DFT results

Formula & System & Method & Remark & Shortest bond length Si-O [Å] & Longest bond length Si-O [Å] & Bond length Si-O (to the surface) [Å] & Height above the adsorbate-free surface's top heavy atom [Å] \\
\hline
fluorinated monoclinic HfO$_2$(001) with 7.6 × 10¹⁴ bridging F atoms/cm² & Si atom (in C6H15O3Si; bonded to 3 O, and to O of the surface) of reacted Si(OEt)4 (split into C6H15O3Si (on Hf and O) and C2H5O (on Hf)), coverage 0.95 per nm² & r2SCAN+rVV10 & one of several forms of this termination; the surface is metastable, as it has a lower form; other products may be lower & 1.60 & 1.68 & 1.64 & 1.3 \\